When a (110)-oriented surface of scandium iridium silicide Sc3Ir5Si2 in P4/mbm, tetragonal is calculated with r2SCAN, the work function is 3.5 eV.
We ran r2SCAN on a (011)-oriented surface of scandium cobalt phosphide Sc3Co4P4 in Immm, orthorhombic and found that its work function is 3.4 eV.
When a (100)-oriented surface of hafnium silicide Hf3Si in P4_2/n, tetragonal is calculated with r2SCAN+rVV10, the work function is 3.7 eV.
When a (110)-oriented surface of Y-Pd-Ag compound YPdAg2 in I4/mmm, tetragonal is calculated with r2SCAN, the work function is 4.0 eV.